{"compound": "an O dangling bond (backed by two Al) near the interface of amorphous Al2O3 on monolayer MoS2", "system": "2.1 Å into the amorphous Al2O3 from interface 2, total charge 0, reaction: O-H → bare O + H on a nearby anion", "method": "r2SCAN+rVV10 + harmonic transition-state theory", "remark": "one path at one site in one model; only H's modes are counted; no tunnelling; not checked against measurements", "kinetic isotope effect on the forward rate, hydrogen over deuterium (at 125 °C)": 3.7, "kinetic isotope effect on the forward rate, hydrogen over deuterium (at 400 °C)": 2.4, "kinetic isotope effect on the reverse rate, hydrogen over deuterium (at 125 °C)": 3.8, "kinetic isotope effect on the reverse rate, hydrogen over deuterium (at 400 °C)": 2.4}
{"compound": "single hydrogen atom on a suspended graphene membrane with one six-membered ring removed and the 6 pore-rim atoms replaced by oxygen", "system": "where it lands", "method": "rev-vdW-DF2 on r2SCAN+rVV10 geometries", "net spin moment [μB]": 1}
{"compound": "*CH3N(CH2)CH2CH2N(CH3)CH3 → *CH3N(CH3)CH2CH2NCH3 + *CH2 on the Al-terminated (100) facet of NiAl", "method": "r2SCAN+rVV10//rev-vdW-DF2", "remark": "not checked against measurements", "reaction energy (each species adsorbed separately) [eV]": -1.17}
{"compound": "polar orthorhombic HfO2", "space_group": "Pca2_1, No. 29", "system": "silicon–carbon defect pair (Si_Hf–C_O), charge +2, at a 4-fold site of O, C1 symmetry, local vibrational mode: the 3rd highest of 3, shared by the defect's C and Si", "method": "HSE06 at r2SCAN's lattice", "remark": "its lab check passed, but had no case like this; the structure may be metastable in r2SCAN", "harmonic wavenumber (96-site cell, one k-point) [cm-1]": 864}
{"compound": "CH3C(O)2CHC(CH2)O adsorbate on Rh(100)", "method": "optB88-vdW//rev-vdW-DF2", "remark": "the same calculation in rev-vdW-DF2 missed its lab check", "formation energy (against CH4(g), H2O(g) and H2(g)) [eV]": 4.35}
{"compound": "SiO2 on (1-100) 4H-SiC", "system": "Si on C's site (charge +1; spin moment 1 μB; 0.3 Å into the amorphous SiO2 from the interface; nearest its centre are Si at 0.0 Å, O at 1.6 Å and Si at 2.2 Å) in a stack", "method": "PBEsol on HSE06 geometries", "remark": "atoms' shifts narrowly missed their lab check; one small model of the interface", "initial-state O 1s binding-energy shift caused by the defect (one atom 3.2 Å from the defect's centre) [eV]": 0.27, "initial-state C 1s binding-energy shift caused by the defect (one atom 3.2 Å from the defect's centre, the lower in value of 2 sorts there) [eV]": 0.44, "initial-state C 1s binding-energy shift caused by the defect (one atom 3.2 Å from the defect's centre, the higher in value of 2 sorts there) [eV]": 0.81, "initial-state C 1s binding-energy shift caused by the defect (mean over 2 atoms 3.3 Å from the defect's centre) [eV]": 0.52, "initial-state O 1s binding-energy shift caused by the defect (one atom 3.3 Å from the defect's centre) [eV]": 0.58, "initial-state C 1s binding-energy shift caused by the defect (one atom 3.4 Å from the defect's centre, the lower in value of 2 sorts there) [eV]": 0.49}
{"compound": "CH2CHCH2 adsorbed on Si-terminated MnP-type RhSi(011) (axes b < a < c) precovered with 10.1 Si per nm²", "system": "1.58 nm² cell", "method": "r2SCAN+rVV10//rev-vdW-DF2", "remark": "the same calculation in rev-vdW-DF2 missed its lab check on clean surfaces; the surface itself rearranges; an adsorbed state may be short-lived; the search may have missed a lower arrangement of the layer", "formation energy (against CH4(g) and H2(g)) [eV]": 1.97, "change in adsorption energy from the clean surface (positive if weaker) [eV]": -0.41}
{"compound": "one additional S atom incorporated in an amorphous W2N matrix", "system": "mean over cells, at the most stable site", "method": "r²SCAN", "remark": "a most stable site has a host atom moved to another place, and a lower one may have been missed; a learned potential made the glass", "distance from S to the nearest host atom [Å]": 2.34, "coordination number of S": 6.7}